Relaxed structures from a DFT study of randomly placed Cl atoms on Si sites in Ni2Si (Pnma); 6.2 per 100 lattice sites, or 19% of the Si sites

They can include metastable forms, forms that only their symmetry keeps from distorting, and reference structures, such as a clean host or a free molecule. Many lattices were held, and may come from another functional. Learned potentials proposed many of the starting structures, and made any amorphous part.

A periodic cell (12 Cl, 128 Ni and 52 Si atoms), relaxed in PBEsol with the lattice free:
192
Lattice="-10.0148 -3.6585 -7.1103 -10.0521 3.843 7.0655 -0.1174 11.1775 -7.0485" pbc="T T T"
Ni -9.904 6.584 -12.654
Si -8.538 8.477 -11.455
Ni -10.873 4.734 -11.068
Ni -10.829 8.426 -11.042
Ni -6.182 8.458 -10.906
Ni -9.187 2.808 -10.268
Ni -9.216 6.607 -10.217
Si -11.502 2.888 -9.851
Si -6.724 6.523 -9.887
Si -11.497 6.571 -9.836
Ni -12.865 4.757 -9.257
Ni -12.798 8.418 -9.268
Ni -7.912 4.738 -9.158
Ni -7.873 8.466 -9.105
Ni -10.33 0.914 -8.715
Ni -10.398 4.775 -8.605
Ni -10.332 8.399 -8.569
Ni -15.274 8.439 -8.431
Ni -5.423 8.676 -8.426
Si -14.003 6.605 -7.966
Si -13.847 10.261 -7.985
Si -9.101 6.551 -7.899
Si -9.114 10.246 -7.863
Si -3.948 10.333 -7.788
Ni -11.974 2.983 -7.614
Ni -6.856 6.656 -7.569
Cl -9.015 2.843 -7.542
Ni -6.694 2.909 -7.46
Ni -11.728 6.576 -7.55
Ni -16.959 10.236 -7.519
Ni -11.582 10.242 -7.475
Ni -6.888 10.326 -7.471
Ni -1.66 10.274 -7.411
Ni -13.546 1.141 -6.659
Ni -13.53 4.779 -6.722
Ni -13.262 8.4 -6.749
Ni -8.23 0.941 -6.642
Cl -11.184 1.1 -6.594
Ni -8.362 4.775 -6.602
Ni -8.533 8.404 -6.631
Ni -3.437 8.438 -6.581
Ni -18.647 8.528 -6.623
Si -6.071 4.861 -6.386
Si -10.982 -2.724 -6.26
Si -11.232 4.731 -6.301
Si -16.145 4.779 -6.322
Si -16.382 8.425 -6.338
Si -11.069 8.39 -6.224
Si -1.173 8.374 -6.23
Si -6.252 8.463 -6.236
Ni -14.873 10.007 -5.917
Ni -14.917 6.677 -5.758
Ni -9.691 -0.944 -5.601
Ni -14.915 2.994 -5.565
Ni -4.962 2.968 -5.564
Ni -9.893 6.52 -5.632
Ni -4.862 10.212 -5.581
Ni -4.979 6.733 -5.526
Ni -9.849 10.216 -5.508
Ni -9.828 3.024 -5.435
Ni -12.394 3.032 -5.065
Ni -17.477 6.629 -5.127
Ni -12.425 6.598 -5.139
Ni -7.416 6.6 -5.083
Ni -17.482 10.336 -5.066
Ni -7.269 -0.704 -4.951
Ni -2.383 6.675 -4.968
Ni -12.306 10.157 -4.971
Ni -12.266 -0.992 -4.939
Ni -7.338 2.765 -4.905
Ni -7.418 10.284 -4.933
Ni -2.379 10.277 -4.896
Cl -14.089 12.301 -4.561
Si -13.759 8.415 -4.497
Si -8.681 0.99 -4.366
Cl -3.829 4.713 -4.402
Si -13.726 4.86 -4.42
Si -13.406 1.026 -4.322
Si -8.575 4.65 -4.29
Si -8.621 8.445 -4.306
Si -3.76 8.44 -4.328
Si -18.667 8.525 -4.335
Si -3.785 12.111 -4.338
Si -8.584 12.244 -4.24
Ni -16.134 8.444 -4.088
Ni -10.948 1.031 -3.984
Ni -15.671 1.138 -4.001
Ni -10.927 4.814 -4.031
Ni -6.11 4.756 -3.985
Ni -16.013 4.85 -4.05
Ni -5.759 1.035 -3.935
Ni -10.894 8.343 -3.934
Ni -6.04 8.437 -3.931
Ni -10.858 12.147 -3.867
Ni -6.067 12.229 -3.808
Ni -14.563 10.257 -3.468
Ni -14.013 2.972 -3.184
Ni -9.057 6.532 -3.193
Ni -14.489 6.695 -3.233
Ni -14.108 -0.851 -3.146
Ni -9.115 -0.878 -3.124
Ni -9.252 2.778 -3.085
Ni -4.37 6.585 -3.057
Ni -9.245 10.31 -3.07
Ni -4.336 10.289 -3.1
Ni -4.09 -0.878 -3.008
Ni -4.082 2.76 -3.034
Si -11.379 -0.91 -2.778
Si -11.612 2.928 -2.811
Si -6.423 -0.811 -2.72
Cl -16.401 -0.528 -2.693
Si -6.376 2.83 -2.711
Si -1.607 2.883 -2.729
Si -16.26 2.983 -2.738
Si -6.68 6.57 -2.717
Si -16.757 6.651 -2.748
Si -11.518 10.313 -2.739
Si -6.591 10.334 -2.721
Cl -11.19 6.594 -2.404
Ni -17.847 1.338 -2.313
Ni -12.889 5.012 -2.303
Ni -12.998 8.557 -2.292
Ni -17.823 4.623 -2.202
Ni -12.568 0.903 -2.086
Ni -7.704 1.014 -2.13
Ni -7.732 4.539 -2.066
Ni -7.829 8.513 -2.053
Ni -2.684 0.951 -1.961
Ni -2.828 4.749 -2.004
Ni -7.891 12.107 -1.945
Ni -12.711 12.382 -1.919
Ni -10.27 4.471 -1.665
Ni -15.544 8.574 -1.65
Ni -10.137 0.883 -1.552
Ni -14.921 1.292 -1.585
Ni -15.414 4.925 -1.584
Ni -5.18 0.974 -1.488
Ni -5.282 4.63 -1.46
Ni -5.343 8.45 -1.493
Ni -10.462 8.706 -1.364
Cl -14.115 10.779 -1.39
Ni -10.346 12.152 -1.404
Si -19.034 2.982 -0.854
Si -14.284 6.839 -0.944
Si -8.98 2.825 -0.762
Si -4.218 6.583 -0.788
Si -9.027 10.323 -0.775
Si -9.202 14.046 -0.757
Si -3.906 2.831 -0.745
Ni -16.772 2.989 -0.487
Ni -6.763 10.248 -0.456
Ni -11.348 2.627 -0.421
Ni -1.577 2.737 -0.404
Ni -6.677 2.825 -0.398
Cl -9.017 6.524 -0.389
Ni -6.651 6.548 -0.387
Ni -12.119 6.923 -0.371
Ni -11.933 10.417 -0.413
Cl -13.752 2.82 -0.29
Cl -16.097 0.977 0.295
Ni -18.405 1.073 0.317
Cl -11.417 4.801 0.26
Ni -13.737 8.718 0.284
Ni -13.07 0.767 0.403
Ni -8.465 0.93 0.422
Ni -13.727 5.083 0.371
Ni -3.226 0.974 0.479
Ni -8.24 4.666 0.48
Ni -8.411 8.483 0.462
Cl -6.158 0.995 0.777
Si -5.986 4.699 0.835
Si -16.051 4.866 0.776
Si -10.88 0.891 0.914
Si -11.404 8.607 0.865
Ni -9.969 10.322 1.426
Ni -4.685 2.908 1.517
Ni -9.726 2.793 1.569
Ni -9.938 6.789 1.597
Ni -14.803 3.205 1.657
Ni -12.434 6.729 2.131
Ni -12.238 2.728 2.243
Ni -7.321 3.109 2.159
Ni -7.353 6.526 2.267
Si -8.852 4.783 2.686
Si -8.665 8.429 2.745
Si -13.48 4.775 2.751
Ni -10.936 8.571 3.092
Ni -11.078 4.812 3.153
Ni -9.238 2.918 4.015
Ni -9.422 6.621 3.966
Si -11.456 2.928 4.367
Ni -10.24 4.746 5.6

A periodic cell (12 Cl, 128 Ni and 52 Si atoms), relaxed in PBEsol with the lattice free:
192
Lattice="5.1876 -11.0505 0.0103 10.2108 7.2915 -0.0529 -0.0487 -0.0349 14.1543" pbc="T T T"
Ni 6.492 -2.76 0.29
Ni 1.943 -2.774 0.408
Ni 12.226 0.789 0.379
Ni 6.489 0.941 0.361
Ni 6.757 4.594 0.445
Ni 6.865 -6.472 0.451
Cl 9.634 -2.922 0.468
Ni 12.249 -2.924 0.473
Ni 1.721 0.892 0.452
Si 4.246 -6.531 0.804
Si 9.17 -6.357 0.809
Si 14.488 -2.912 0.843
Si 4.154 -2.783 0.794
Cl 9.225 0.349 0.783
Si 3.987 0.94 0.789
Si 9.003 4.364 0.924
Ni 10.654 2.789 1.336
Ni 5.489 -8.333 1.486
Ni 5.408 -4.695 1.504
Ni 10.901 -1.01 1.477
Ni 5.24 -0.857 1.527
Ni 5.253 2.817 1.484
Ni 10.572 -4.687 1.641
Ni 10.506 6.303 1.561
Ni 2.941 -4.658 2.035
Ni 13.242 -1.136 1.972
Ni 2.8 -0.9 2.022
Ni 7.939 -8.244 2.09
Ni 7.991 -4.777 2.136
Ni 13.158 -4.785 2.246
Ni 7.831 -0.633 2.249
Cl 7.185 -2.72 2.32
Ni 7.837 2.769 2.319
Si 6.308 0.994 2.625
Si 1.688 -2.787 2.673
Si 12.005 0.742 2.695
Si 1.539 0.889 2.721
Si 6.429 4.558 2.704
Si 6.61 -6.439 2.765
Si 11.86 -2.922 2.773
Ni 9.752 0.907 2.877
Ni 9.648 4.504 3.04
Ni 4.337 -6.475 3.103
Ni 9.523 -2.85 3.134
Ni 14.677 -2.927 3.148
Ni 4.195 -2.739 3.079
Ni 4.093 0.956 3.114
Ni 9.38 -6.49 3.16
Ni 11.385 2.658 3.823
Ni 5.873 -0.924 3.949
Ni 6.187 -8.308 3.971
Ni 6.108 -4.536 3.982
Ni 11.276 -1.085 3.953
Ni 1.057 -0.979 3.992
Ni 5.835 2.749 4.03
Ni 11.075 -4.715 4.058
Si 9.031 -0.978 4.25
Si 9.139 2.691 4.226
Si 3.844 -4.601 4.319
Ni 7.765 0.925 4.335
Si 8.739 -8.283 4.42
Si 8.785 -4.612 4.39
Cl 14.08 -1.107 4.416
Si 3.651 -0.922 4.362
Si 9.001 6.301 4.404
Ni 7.652 4.533 4.668
Ni 7.47 -6.428 5.023
Ni 12.668 -3.075 5.048
Ni 2.467 -2.825 5.013
Ni 2.27 0.891 5.048
Ni 12.728 0.899 4.972
Ni 7.6 -2.757 5.16
Ni 10.271 0.826 5.27
Ni 10.225 4.516 5.432
Ni 4.955 -2.773 5.509
Ni 5.031 -6.429 5.638
Ni 10.078 -2.859 5.646
Ni 4.656 0.955 5.581
Ni 9.923 -6.391 5.65
Ni 4.998 -10.335 5.837
Cl 6.61 -0.185 5.916
Si 11.346 -0.968 6.24
Si 11.469 2.624 6.205
Cl 6.641 2.934 6.159
Si 6.234 -8.345 6.311
Si 11.399 -4.676 6.302
Si 6.226 -4.567 6.253
Si 1.201 -1.024 6.31
Ni 8.907 -0.845 6.54
Ni 9.196 2.649 6.482
Ni 3.555 -4.645 6.611
Ni 3.436 -0.949 6.644
Ni 8.474 -8.263 6.694
Ni 13.665 -4.938 6.689
Ni 8.472 -4.611 6.668
Ni 13.705 -1.098 6.671
Ni 12.111 0.771 7.432
Ni 6.792 -6.468 7.509
Ni 1.909 -2.844 7.487
Ni 11.897 -2.781 7.458
Ni 6.684 -2.71 7.491
Ni 1.725 0.891 7.519
Ni 11.555 -6.457 7.685
Ni 6.23 1.141 7.682
Si 4.165 -6.527 7.828
Si 4.214 -2.765 7.753
Si 8.95 -2.691 7.807
Si 9.105 -6.44 7.898
Si 14.153 -2.982 7.867
Si 3.971 0.938 7.866
Cl 8.629 1.01 7.877
Cl 8.719 4.176 8.1
Ni 10.499 6.364 8.37
Ni 5.323 -8.427 8.54
Ni 5.367 -4.654 8.488
Ni 10.246 -4.493 8.491
Ni 10.464 -0.973 8.499
Ni 10.756 2.595 8.532
Ni 5.182 -0.906 8.643
Ni 5.002 2.837 8.838
Ni 2.94 -4.752 9.021
Ni 7.782 -8.313 9.131
Ni 7.775 -4.567 9.094
Ni 12.634 -4.455 9.064
Ni 2.718 -0.973 9.066
Ni 7.677 -0.885 9.15
Ni 12.993 -1.119 9.205
Si 11.381 -2.714 9.726
Si 11.654 0.784 9.681
Si 6.586 -6.476 9.796
Si 1.595 -2.967 9.751
Si 6.457 -2.703 9.759
Si 1.419 0.85 9.776
Ni 7.49 2.851 9.751
Si 6.225 0.945 9.906
Si 11.304 -6.388 9.959
Ni 4.327 -6.619 10.119
Ni 14.56 -2.971 10.118
Ni 4.134 -2.773 10.083
Ni 9.109 -2.69 10.098
Ni 9.265 0.925 10.101
Ni 9.049 -6.396 10.249
Ni 3.947 0.881 10.209
Ni 9.61 4.178 10.266
Cl 8.676 6.045 10.754
Ni 1.012 -1.072 10.888
Ni 6.034 -8.345 11.03
Ni 6.061 -4.596 10.971
Ni 10.712 -4.488 11
Ni 10.856 -0.901 10.973
Ni 5.688 -0.921 11.054
Ni 11.058 2.463 11.08
Cl 3.764 -4.735 11.211
Ni 5.518 2.768 11.193
Si 8.551 -0.84 11.345
Si 8.496 -8.291 11.428
Si 8.488 -4.508 11.431
Si 13.997 -1.122 11.39
Si 3.397 -1.008 11.42
Si 8.81 2.549 11.644
Ni 12.41 -2.661 11.855
Ni 2.284 -2.951 12.046
Ni 7.227 -2.67 12.028
Ni 12.539 0.621 12
Ni 7.19 0.956 12
Ni 7.338 4.247 12.024
Ni 7.353 -6.43 12.141
Ni 2.211 0.895 12.091
Ni 9.729 -2.524 12.481
Ni 4.768 -2.797 12.596
Ni 4.663 0.938 12.644
Ni 4.912 -10.099 12.729
Ni 4.919 -6.656 12.715
Ni 9.842 -6.408 12.718
Ni 9.938 0.728 12.664
Cl 11.763 -4.638 12.962
Ni 9.937 4.028 12.988
Cl 10.682 6.131 12.961
Si 11.477 -1.066 13.246
Si 6.032 -4.702 13.316
Si 5.804 -0.919 13.329
Si 11.545 2.513 13.319
Si 6.266 -8.376 13.37
Si 5.989 2.789 13.373
Ni 8.013 -0.887 13.55
Ni 8.275 -4.566 13.707
Ni 13.707 -1.119 13.694
Ni 3.416 -0.961 13.717
Ni 8.534 -8.28 13.761
Ni 3.595 -4.707 13.764
Ni 13.814 -4.845 13.902
Ni 8.215 2.509 13.866

A periodic cell (12 Cl, 128 Ni and 52 Si atoms), relaxed in PBEsol with the lattice free:
192
Lattice="-10.0561 -7.3976 -0.0286 -10.0804 7.4316 -0.052 -0.0557 0.0227 -14.269" pbc="T T T"
Ni -18.47 0.953 -14.079
Ni -13.467 0.986 -13.989
Ni -13.454 -2.729 -13.947
Ni -8.675 -2.641 -13.882
Ni -8.472 0.965 -13.93
Ni -3.607 0.956 -13.9
Ni -13.367 4.712 -13.924
Ni -8.607 4.653 -13.937
Si -6.37 -2.711 -13.631
Si -1.328 0.947 -13.55
Si -11.08 4.629 -13.598
Si -11.182 -2.696 -13.543
Si -11.208 0.954 -13.536
Si -6.185 0.974 -13.501
Si -6.403 4.666 -13.426
Ni -10.072 -4.672 -13.073
Cl -16.34 1.28 -13.098
Ni -14.874 3.103 -13.07
Ni -10.014 6.602 -13.065
Ni -14.942 -1.114 -12.895
Ni -4.921 -0.94 -12.933
Ni -9.927 -0.804 -12.874
Ni -9.908 2.733 -12.855
Ni -4.959 2.879 -12.882
Ni -7.639 -4.44 -12.602
Ni -12.575 -4.597 -12.473
Ni -2.453 -0.839 -12.39
Ni -12.379 2.756 -12.394
Ni -17.62 -1.008 -12.29
Ni -12.379 -0.913 -12.301
Ni -7.377 -0.861 -12.333
Ni -7.411 2.754 -12.284
Si -9.072 -6.442 -11.913
Cl -13.976 0.816 -11.755
Si -13.688 -2.777 -11.605
Si -8.63 0.871 -11.618
Si -3.64 0.978 -11.571
Si -13.61 4.689 -11.622
Ni -5.825 -2.678 -11.414
Ni -11.246 -6.34 -11.279
Ni -11.267 -2.795 -11.259
Ni -11.304 4.636 -11.34
Ni -16 -2.735 -11.229
Ni -10.865 0.889 -11.213
Ni -5.953 0.931 -11.223
Cl -8.807 -3.243 -11.027
Ni -17.123 1.102 -11.014
Cl -9.235 5.104 -10.697
Ni -9.23 -0.979 -10.355
Ni -4.293 -0.891 -10.439
Ni -13.928 2.65 -10.422
Ni -9.101 2.663 -10.395
Ni -4.355 2.806 -10.374
Ni -14.163 -0.911 -10.347
Cl -16.193 2.931 -10.252
Ni -18.948 -0.241 -10.115
Si -11.617 2.693 -10.103
Si -6.574 -0.962 -10.021
Si -16.53 -0.855 -10.03
Si -11.52 -0.927 -9.961
Si -6.638 2.784 -10.015
Ni -9.114 -5.197 -9.916
Cl -11.248 -4.491 -9.697
Cl -1.067 -0.261 -9.405
Ni -7.804 0.846 -9.291
Ni -3.018 0.977 -9.269
Ni -12.943 4.627 -9.348
Ni -12.835 -2.729 -9.247
Ni -12.658 0.86 -9.132
Ni -7.676 4.567 -9.14
Ni -7.83 -2.71 -9.045
Ni -10.311 4.16 -8.99
Ni -15.279 -2.736 -8.889
Ni -5.303 -2.612 -8.822
Ni -15.092 0.938 -8.812
Ni -5.41 1.024 -8.751
Ni -10.235 0.868 -8.701
Ni -17.483 1.061 -8.68
Ni -10.231 -2.882 -8.276
Si -4.201 -0.771 -8.127
Si -13.976 2.821 -8.075
Si -8.998 -0.955 -8.019
Si -13.977 -0.935 -8.032
Si -8.931 2.665 -8.013
Si -4.153 2.858 -8.007
Ni -10.002 -6.45 -7.817
Si -8.616 -4.66 -7.703
Ni -16.297 -0.852 -7.701
Ni -11.7 2.671 -7.671
Ni -11.71 -0.953 -7.605
Ni -6.662 -0.855 -7.607
Ni -6.658 2.796 -7.612
Ni -11.92 -4.67 -7.536
Ni -6.336 -4.426 -7.504
Cl -8.746 6.423 -7.52
Ni -2.061 -0.728 -7.442
Cl -11.178 4.815 -7.109
Ni -3.766 -2.621 -6.917
Ni -13.473 -2.761 -6.769
Ni -8.367 0.87 -6.76
Ni -13.368 0.955 -6.759
Ni -3.611 1.037 -6.757
Ni -8.24 -2.695 -6.661
Ni -8.388 4.353 -6.621
Si -15.825 1.069 -6.532
Ni -18.036 0.865 -6.398
Si -11.078 0.897 -6.373
Si -11.286 -2.806 -6.269
Si -6.121 1.016 -6.317
Si -5.998 -2.636 -6.213
Cl -16.384 -2.33 -6.078
Si -1.402 0.977 -6.084
Ni -9.891 -4.766 -5.777
Ni -9.862 -0.918 -5.767
Ni -14.736 -0.819 -5.661
Ni -14.751 2.829 -5.668
Ni -4.856 -0.735 -5.625
Ni -9.787 2.632 -5.631
Ni -4.826 2.804 -5.584
Ni -9.927 6.674 -5.591
Ni -7.21 -4.605 -5.065
Ni -12.309 -0.884 -5.062
Ni -7.271 -0.829 -5.073
Ni -12.378 -4.584 -4.999
Ni -2.397 -0.767 -4.959
Ni -12.237 2.514 -5.043
Ni -7.359 2.739 -4.956
Cl -13.193 4.493 -4.924
Ni -17.536 -0.969 -4.639
Cl -8.745 -2.838 -4.536
Si -13.623 -2.738 -4.443
Si -13.706 0.924 -4.409
Si -8.613 0.912 -4.427
Si -3.673 1.002 -4.375
Si -8.853 4.6 -4.37
Si -18.77 0.963 -4.331
Ni -15.989 0.951 -4.177
Ni -10.994 -2.752 -3.995
Ni -5.756 -2.73 -3.955
Ni -10.834 0.865 -4.011
Ni -5.918 0.974 -3.973
Ni -11.053 4.621 -4.022
Ni -10.96 -6.439 -3.914
Ni -15.871 -2.774 -3.942
Ni -14.164 -0.927 -3.166
Ni -9.161 -0.932 -3.159
Ni -14.177 2.818 -3.19
Ni -9.21 -4.607 -3.11
Ni -4.207 -0.843 -3.096
Ni -9.27 2.748 -3.139
Ni -4.203 2.822 -3.111
Ni -9.466 6.495 -3.12
Si -6.415 -4.599 -2.85
Si -11.511 -4.59 -2.765
Si -11.483 -0.916 -2.771
Si -6.509 -0.94 -2.81
Si -1.636 -0.943 -2.774
Si -11.548 2.767 -2.803
Si -16.399 -0.895 -2.691
Si -6.508 2.811 -2.742
Ni -17.802 0.916 -2.238
Ni -12.772 0.924 -2.172
Ni -7.817 4.693 -2.222
Ni -12.808 -2.754 -2.142
Ni -7.785 0.948 -2.146
Ni -2.777 0.981 -2.08
Ni -12.816 4.628 -2.028
Ni -7.686 -2.801 -1.934
Ni -15.255 0.953 -1.763
Ni -10.319 4.621 -1.587
Ni -10.264 -6.426 -1.467
Ni -15.352 -2.763 -1.462
Ni -10.305 -2.77 -1.528
Ni -5.217 -2.74 -1.477
Ni -10.296 0.929 -1.511
Ni -5.297 0.965 -1.499
Si -8.892 -4.589 -0.855
Si -9.039 -0.891 -0.892
Si -3.959 -0.93 -0.854
Si -14.025 2.806 -0.932
Si -9.05 2.79 -0.865
Si -8.97 6.482 -0.928
Si -14.132 -0.876 -0.841
Si -4.029 2.811 -0.824
Ni -6.568 -4.71 -0.594
Ni -11.818 -4.593 -0.553
Ni -16.759 -0.902 -0.48
Ni -11.788 -0.908 -0.521
Ni -6.745 -0.852 -0.529
Ni -1.671 -0.941 -0.518
Ni -11.719 2.778 -0.531
Ni -6.771 2.804 -0.479
